Simulation summary

- gas-phase reaction W(CO)5(py) → W(CO)5 + pyridine, py: pyridine: ωB97M(2)//PBE0-D3(BJ) (remark: this method missed its lab check) bond dissociation enthalpy at 298 K 168.8 kJ/mol